DFT results

We ran r2SCAN+rVV10 on Hf₃Te₂ [I4/mmm] and found that its shear modulus is 38.2 GPa, its Young's modulus is 93.3 GPa, its Poisson ratio is 0.22, its density is 10.6 g/cm³, its hydrostatic bulk modulus is 44.2 GPa and its universal anisotropy index is 2.7.
We ran DFT (r2SCAN) on Pd₉Sc₅Si₇ [P6̄] and found that its shear modulus is 68.0 GPa, its Young's modulus is 177 GPa, its Poisson ratio is 0.30, its density is 6.86 g/cm³, its hydrostatic bulk modulus is 150 GPa and its universal anisotropy index is 0.16.
We ran DFT (r2SCAN) on Cu₃Ho₂RbS₅ [Cmcm] and found that its shear modulus is 35.9 GPa, its Young's modulus is 89.8 GPa, its Poisson ratio is 0.25, its density is 5.70 g/cm³, its hydrostatic bulk modulus is 59.9 GPa and its universal anisotropy index is 0.34.
We ran DFT (r2SCAN) on Ti2TaGe6 [C222] and found that its shear modulus is 111 GPa, its Young's modulus is 262 GPa, its Poisson ratio is 0.19, its density is 8.31 g/cm³, its hydrostatic bulk modulus is 138 GPa and its universal anisotropy index is 0.13.
We ran DFT (r2SCAN) on MnCr₂V [F4̄3m] and found that its shear modulus is 105 GPa, its Young's modulus is 235 GPa, its Poisson ratio is 0.11, its density is 6.64 g/cm³, its hydrostatic bulk modulus is 101 GPa and its universal anisotropy index is 0.12.
As measured, HfBe13 (Fm-3c) has a density of 3.93 g/cm³ (cubic, theoretical density). When HfBe13 [Fm-3c] is calculated with DFT (r2SCAN), the shear modulus is 139 GPa, the Young's modulus is 307 GPa, the Poisson ratio is 0.10, the density is 3.99 g/cm³, the hydrostatic bulk modulus is 129 GPa and the universal anisotropy index is 0.07.
When Al₂MoV₅ [P4̄m2] is calculated with DFT (r2SCAN), the shear modulus is 61.1 GPa, the Young's modulus is 165 GPa, the Poisson ratio is 0.35, the density is 6.02 g/cm³, the hydrostatic bulk modulus is 178 GPa and the universal anisotropy index is 0.75.
We ran DFT (r2SCAN) on Sn₂Mg₂Ca₂Ba [R3̄m] and found that its shear modulus is 24.6 GPa, its Young's modulus is 59.1 GPa, its Poisson ratio is 0.20, its density is 3.84 g/cm³, its hydrostatic bulk modulus is 32.8 GPa and its universal anisotropy index is 0.29.
When Ag₅RuLa₆ [Cmmm] is calculated with DFT (r2SCAN), the shear modulus is 12.3 GPa, the Young's modulus is 34.6 GPa, the Poisson ratio is 0.40, the density is 7.64 g/cm³, the hydrostatic bulk modulus is 57.3 GPa and the universal anisotropy index is 0.10.
We ran DFT (r2SCAN) on Ga₄ZnSr₅ [P4/mmm] and found that its shear modulus is 22.8 GPa, its Young's modulus is 55.4 GPa, its Poisson ratio is 0.22, its density is 4.44 g/cm³, its hydrostatic bulk modulus is 32.4 GPa and its universal anisotropy index is 0.79.
We ran DFT (r2SCAN) on IrSnSe [P2₁/c] and found that its shear modulus is 79.8 GPa, its Young's modulus is 199 GPa, its Poisson ratio is 0.25, its density is 10.6 g/cm³, its hydrostatic bulk modulus is 131 GPa and its universal anisotropy index is 0.37.
We ran DFT (r2SCAN) on RuMn₃La₄Si₄ [P4̄m2] and found that its shear modulus is 38.2 GPa, its Young's modulus is 94.7 GPa, its Poisson ratio is 0.24, its density is 5.94 g/cm³, its hydrostatic bulk modulus is 57.2 GPa and its universal anisotropy index is 1.1.
When La2AuGe3 [C2/m] is calculated with DFT (r2SCAN), the shear modulus is 49.4 GPa, the Young's modulus is 123 GPa, the Poisson ratio is 0.25, the density is 8.02 g/cm³, the hydrostatic bulk modulus is 78.7 GPa and the universal anisotropy index is 0.62.
When Nb₂Te₄O₁₃ [P1̄] is calculated with DFT (r2SCAN), the shear modulus is 35.7 GPa, the Young's modulus is 84.4 GPa, the Poisson ratio is 0.18, the density is 5.37 g/cm³, the hydrostatic bulk modulus is 43.0 GPa and the universal anisotropy index is 1.2.
When Sc6PdCu5 [Cmmm] is calculated with DFT (r2SCAN), the shear modulus is 42.8 GPa, the Young's modulus is 112 GPa, the Poisson ratio is 0.31, the density is 5.61 g/cm³, the hydrostatic bulk modulus is 99.8 GPa and the universal anisotropy index is 0.07.
When Mg15V [P-6m2] is calculated with DFT (r2SCAN), the shear modulus is 27.5 GPa, the Young's modulus is 67.8 GPa, the Poisson ratio is 0.23, the density is 1.96 g/cm³, the hydrostatic bulk modulus is 42.3 GPa and the universal anisotropy index is 0.08.